First-principles data

Formula; Symmetry; System; Theory; Remark; Result
AcPdIn; Pnma; -; DFT (r2SCAN); -; bulk modulus 72 GPa
CoPdPt2; P4/mmm; (102)-oriented surface; RPBE; on (102), nearest to Co; barrier to splitting gaseous O2 in RPBE 0.13 eV